Simulation summary

r2SCANh run on Cs2K3CuBi2 [R3m] (remark: doubtful: it includes the strain energy of another functional's geometry) finished: ΔE_mix vs. R-3m Cs₅CuBi₂ and R-3m K₅CuBi₂ = -12.90 meV/atom